{"formula": "reaction NiO(tmeda)* → Ni(tmeda)* + O* on Ni(111)", "case": "tmeda: tetramethylethylenediamine", "xc": "rev-vdW-DF2", "remark": "the saddle has no imaginary mode on a rigid slab", "stretched Ni-O bond length in the TS geometry (bond breaking) [Å]": 2.33, "q_ads(TS), net Bader charge [e]": -0.26, "ZPE difference between transition state and initial state [eV]": -0.03}